When a 2-atom indium cluster adsorbed on the α-cristobalite SiO2(101) surface bearing 2.4 trimethylsiloxy and 2.4 OH groups per nm² (lowest-lying isomer found, unreacted with the support) is calculated with HSE06+D3(BJ)//r²SCAN+rVV10 (remark: the same calculation in r2SCAN+rVV10 missed its lab check; an atom lies within the surface; may include a change of the surface itself; includes the cost of raising sunken adatoms to the surface; the flat form isn't level), the binding energy per atom against isolated adatoms (positive if bound) is 0.29 eV and the energy to detach one atom as an isolated adatom is 0.59 eV. When an Os-for-Ti substitution in tetragonal STO (charge +2, spin 1, about C1 symmetry, nucleus: Sr with 12 O at 2.66 to 2.88 Å, 3.42 Å from the atom with the most spin, mean of 2 alike) is calculated with DD-PBE0 on HSE06 geometries (remark: some of the distortion may be the host's own; the isotropic part lacks core polarization), the isotropic ⁸⁷Sr hyperfine coupling a is -0.65 MHz and the axial ⁸⁷Sr hyperfine coupling b (A∥ = a + 2b) is -0.13 MHz. We ran PBEsol on r²SCAN geometries on an extra Li atom in amorphous NbN (relaxed from the largest voids, mean over sites) (remark: not checked against measurements; a learned potential made the glass) and found that its solution energy (against bulk Li) is -0.75 eV. We ran RPBE//r²SCAN+rVV10 on the reaction 1/2 Br2(g) → Br(surface) on initially bare ZrN(100), after adsorbing 9.5 Br per nm² (0.84 nm² cell) (remark: not checked against measurements) and found that its mean reaction energy (from zero up to this coverage) is -1.58 eV and its mean reaction energy (from 7.2 per nm² up to this coverage) is -0.65 eV. When an O atom (neighbours Ga at 1.82 Å (which has 4 O), Ga at 1.85 Å (4 O), Zn at 2.02 Å (5 O)) in amorphous 1:4:1 indium-gallium-zinc oxide (quenched, defect-free, sample ID 6) is calculated with r2SCAN (remark: not checked against measurements; a learned potential made the glass), the initial-state O 1s binding-energy shift (relative to its element's mean in the defect-free film) is -0.38 eV. We ran r²SCAN+rVV10 on a 6-layer stack of MoS2 in AbA CaC AbA BcB CaC AbA stacking (sites lettered from the bottom, anions in capitals) (remark: not checked against measurements) and found that its share of the conduction band minimum on layer 5 from the bottom is 0.00 % and its share of the conduction band minimum on layer 6 from the bottom is 0.00 %. When gaseous TiOBr2 (name: dibromooxotitanium) is calculated with G0W0@ωB97X-D3(BJ)//ωB97X-D3(BJ) (remark: not checked against measurements), the binding energy of occupied level 1 (counted from the highest, with levels of like energy grouped) is 11.0 eV, the binding energy of occupied level 2 (counted from the highest, with levels of like energy grouped) is 11.4 eV, the binding energy of occupied level 3 (counted from the highest, with levels of like energy grouped) is 11.5 eV, the binding energy of occupied level 4 (counted from the highest, with levels of like energy grouped) is 11.9 eV, the binding energy of occupied level 5 (counted from the highest, with levels of like energy grouped) is 12.8 eV and the binding energy of occupied level 6 (counted from the highest, with levels of like energy grouped) is 13.5 eV. We ran TASK on an O vacancy near the interface of HfO2 on Ge(001) (0.4 Å into the amorphous HfO2 from interface 1, the upper (001) face of Ge against HfO2, at a site bonded to 2 Ge + 1 Hf) (remark: one site in one model; includes a wider rearrangement of the stack; the same calculation in HSE06 missed its lab check) and found that its effective correlation energy U (charge -1) is -0.50 eV. When the second transition state in the aqueous cleavage of the Hf-O bond of HfF3-OSi(OH)3 (a cluster model of a silicate of Hf) by HF with H3O⁺ (3 further explicit waters, etchant at 1 mol/L, its parts already together, a path on which the metal first binds the new group; at this point: Hf-O breaks) is calculated with B3LYP-D4/C-PCM, the Hf-O distance (bond to the leaving group) is 2.817 Å and the magnitude of the imaginary frequency is 86 cm-1. We ran r²SCAN+rVV10 on an antipolar o-Hf0.5Zr0.5O2 (011) film (Pbca, freestanding, 8 cation layers thick) (Miller indices referred to a 10.0 × 5.2 × 5.1 Å cell, alternating Hf and Zr planes, 6 H2O adsorbed per 73 Å² cell on each surface) (remark: not checked against measurements; some molecules are loosely bound and turn easily; sensitive to the arrangement of H) and found that its mean cation Bader charge in cation layer 7 (counted from the face with the higher vacuum level) is 2.67 e and its mean cation Bader charge in cation layer 8 (counted from the face with the higher vacuum level) is 2.68 e. We ran PBEsol on HSE06 geometries on a complex of a Zn-for-Al substitution and an Y-for-Al substitution in AlN (aluminum nitride) (charge +1, spin 1, about C1 symmetry, nucleus: Y with 5 N at 2.14 to 2.86 Å, part of the defect, 2.18 Å from the atom with the most spin) (remark: the isotropic part lacks core polarization) and found that its isotropic ⁸⁹Y hyperfine coupling a is -1.59 MHz and its axial ⁸⁹Y hyperfine coupling b (A∥ = a + 2b) is -4.75 MHz. When a complex of a Ge-for-Ga substitution and a Cd-for-Ga substitution in GaN (gallium nitride) (ground-state structure at each charge state q) is calculated with r2SCAN (remark: not checked against measurements), the relaxation volume (charge 0) is 7.3 Å³, the slope of the formation energy with tensile biaxial strain in the (001) plane (charge 0) is -144 meV/%, the slope of the formation energy with tensile strain under uniaxial stress along [100] (charge 0, minimum over orientations) is -57 meV/% and the slope of the formation energy with tensile strain under uniaxial stress along [100] (charge 0, maximum over orientations) is -43 meV/%.